Computed values

HSE06 gives orthorhombic F5ScSr (Immm) a cell volume per atom of 17.7 Å^3/atom.

r²SCAN gives hexagonal Fe3Ta2V (P6_3/mmc) (remark: doubtful) a magnetization M of 0.96 Bohr magnetons per atom.

PBEsol gives MnGe7SeTe7 (Cm) a heat of formation of -0.09 eV/atom.

HSE06 gives TlGaF6 (R-3) (+3% biaxial strain in the (0001) plane, other dimensions held) a mean nearest-neighbor separation of 1.936 Å, a shortest Tl nearest-neighbour distance of 2.166 Å and a distance from Tl to its farthest first-shell neighbor of 2.166 Å.